We ran r²SCAN on Zr4ON (space group C2/c) and found that its E_form is -1.56 eV per atom.
We ran r²SCAN on Mg2AgGa (space group P4/mmm) and found that its zz component of the Mg electric-field-gradient tensor in its principal axis system is -0.34 ×10²¹ V/m², its asymmetry parameter η of the Mg EFG tensor is 0.81, its size of the Mg NMR quadrupolar coupling C_Q is 1.65 MHz, its highest Mg NQR frequency is 0.451 MHz, its zz component of the Ag electric-field-gradient tensor in its principal axis system is -2.04 ×10²¹ V/m² and its asymmetry parameter η of the Ag EFG tensor is 0.00.